Simulation summary

Within r²SCAN+rVV10, one Kr atom in a-SiCN:H (39 at.% H, Si<sub>36</sub>N<sub>22</sub>C<sub>28</sub>H<sub>54</sub>) (at rest in the lowest-energy site of one cell, centered 2.17 Å from the nearest atom of the pristine glass, shortest contact Kr–H 2.80 Å) (remark: the glass is a bond-switching model) is found to have a Bader charge of Kr of 0.00 e, a largest displacement of an atom of the glass of 1.89 Å and a strain energy of the glass of 0.08 eV. Within r²SCAN+rVV10, one Kr atom in normal-density amorphous SiO<sub>2</sub> generated by bond switching (at rest in the lowest-energy site of one cell, centered 3.6 Å from the nearest atom of the pristine glass, shortest contact Kr–O 3.61 Å) (remark: the glass is a bond-switching model) is found to have a Bader charge of Kr of 0.01 e, a largest displacement of an atom of the glass of 0.05 Å and a strain energy of the glass of 0.00 eV. One Kr atom in amorphous SiOCN with 11% H (modelled as Si40O40N18C10H14) (at one cell's lowest site, centred 2.87 Å from the nearest atom of the undisturbed glass, closest contact Kr to H 2.81 Å, at rest) was studied in r²SCAN+rVV10 (remark: the glass is a bond-switching model), where its Bader charge of Kr equals 0.00 e, its largest displacement of an atom of the glass equals 0.20 Å and its strain energy of the glass equals 0.00 eV. One Kr atom in a-Al<sub>2</sub>O<sub>3</sub> (at rest in the lowest-energy site of one cell, centered 2.25 Å from the nearest atom of the pristine glass, shortest contact Kr–O 2.58 Å) was studied in r²SCAN+rVV10 (remark: a learned potential made the glass), where its Bader charge of Kr equals -0.01 e, its largest displacement of an atom of the glass equals 0.36 Å and its strain energy of the glass equals 0.65 eV. Within r²SCAN+rVV10, one Kr atom in Si<sub>27</sub>C<sub>18</sub>O<sub>45</sub>H<sub>54</sub> model of porous organosilicate glass (SiCOH) with two methyls for every three silicon atoms (saddle-point configuration at one amorphous cell's bottleneck, nearest atom 3.04 Å from the bottleneck center in the gas-free matrix, minimum penetrant–matrix distance Kr–H 3.08 Å) (remark: the glass is a bond-switching model; what the saddle joins is unconfirmed; a lower path may be missing; the top is approximate, as no saddle converged) is found to have a Bader charge of Kr of 0.00 e, a largest displacement of an atom of the glass of 0.08 Å and a strain energy of the glass of 0.00 eV. Within r²SCAN+rVV10, one Kr atom in amorphous silicon oxycarbide with 9% C and no H (modelled as Si42C10O64) (at one cell's lowest site, centred 3.46 Å from the nearest atom of the undisturbed glass, closest contacts Kr to O 3.47 Å and Kr to O 3.61 Å, at rest) (remark: the glass is a bond-switching model) is found to have a Bader charge of Kr of 0.01 e, a largest displacement of an atom of the glass of 0.02 Å and a strain energy of the glass of 0.00 eV. One Kr atom in phosphosilicate glass with one P to eight Si (modelled as Si32P4O74) (at one cell's bottleneck, in a ring of 11 Si, 1 P and 12 O atoms, centred 2.07 Å from the nearest atom of the undisturbed glass, closest contact Kr to O 2.65 Å, at the transition state) was studied in r²SCAN+rVV10 (remark: the glass is a bond-switching model), where its Bader charge of Kr equals 0.02 e, its largest displacement of an atom of the glass equals 0.77 Å and its strain energy of the glass equals 0.80 eV. One Kr atom in sp²-bonded a-BN (bottleneck in one glass model, ring made of 8 B and 8 N atoms, centred 2.02 Å from the nearest unperturbed host atom, closest guest–host contact Kr–B at 2.48 Å, transition-state structure) was studied in r²SCAN+rVV10 (remark: the glass is a bond-switching model), where its Bader charge of Kr equals 0.02 e, its largest displacement of an atom of the glass equals 0.51 Å and its strain energy of the glass equals 1.17 eV. Within r²SCAN+rVV10, one Kr atom in hydrogenated amorphous carbon with 36 atomic percent hydrogen (simulated as C<sub>96</sub>H<sub>54</sub>) (at rest in the lowest-energy site of one cell, centered 2.79 Å from the nearest atom of the pristine glass, shortest contact Kr–H 2.81 Å) (remark: the glass is a bond-switching model) is found to have a Bader charge of Kr of 0.00 e, a largest displacement of an atom of the glass of 0.12 Å and a strain energy of the glass of 0.01 eV. One Kr atom in a-SiCN:H (21 at.% H, Si<sub>46</sub>N<sub>32</sub>C<sub>26</sub>H<sub>28</sub>) (TS structure at the bottleneck window of one cell, a ring made up of 11 Si, 5 C and 6 N, centered 1.73 Å from the nearest atom of the guest-free glass, shortest contact r(Kr···H) = 2.34 Å) was studied in r²SCAN+rVV10 (remark: the glass is a bond-switching model), where its Bader charge of Kr equals 0.00 e, its largest displacement of an atom of the glass equals 0.84 Å and its strain energy of the glass equals 0.68 eV. Within r²SCAN+rVV10, one Kr atom in a-Si<sub>4</sub>O<sub>5</sub>N<sub>2</sub> (at rest in the lowest-energy site of one cell, centered 2.63 Å from the nearest atom of the pristine glass, shortest contact Kr–O 2.85 Å) (remark: a learned potential made the glass) is found to have a Bader charge of Kr of 0.02 e, a largest displacement of an atom of the glass of 0.23 Å and a strain energy of the glass of 0.11 eV. Within r²SCAN+rVV10, one Kr atom in hydrogenated amorphous silicon carbide (SiC:H) with 42% H (modelled as Si40C44H60) (at one cell's lowest site, centred 2.23 Å from the nearest atom of the undisturbed glass, closest contact Kr to H 2.48 Å, at rest) (remark: the glass is a bond-switching model) is found to have a Bader charge of Kr of 0.00 e, a largest displacement of an atom of the glass of 0.25 Å and a strain energy of the glass of 0.11 eV. Within r²SCAN+rVV10, one Kr atom in a-Si<sub>2</sub>N<sub>2</sub>O (at one cell's bottleneck, in a ring of 6 Si, 2 N and 4 O atoms, centred 1.98 Å from the nearest atom of the undisturbed glass, closest contact Kr to N 2.44 Å, at the transition state) (remark: a learned potential made the glass) is found to have a Bader charge of Kr of 0.01 e, a largest displacement of an atom of the glass of 0.53 Å and a strain energy of the glass of 1.98 eV. Within r²SCAN+rVV10, one Kr atom in a-SiO<sub>2</sub> (1 OH per 6 Si, Si<sub>36</sub>O<sub>75</sub>H<sub>6</sub> supercell) (saddle-point configuration at one amorphous cell's Si7O7 ring bottleneck, nearest atom 2.16 Å from the center in the gas-free matrix, minimum penetrant–matrix distance Kr–O 2.75 Å) (remark: the glass is a bond-switching model) is found to have a Bader charge of Kr of 0.02 e, a largest displacement of an atom of the glass of 0.75 Å and a strain energy of the glass of 0.67 eV. One Kr atom in hydrogenated amorphous silicon nitride (SiN:H) with 20% H (modelled as Si44N62H26) (at one cell's lowest site, centred 2.19 Å from the nearest atom of the undisturbed glass, closest contact Kr to H 2.49 Å, at rest) was studied in r²SCAN+rVV10 (remark: the glass is a bond-switching model), where its Bader charge of Kr equals 0.00 e, its largest displacement of an atom of the glass equals 0.36 Å and its strain energy of the glass equals 0.20 eV.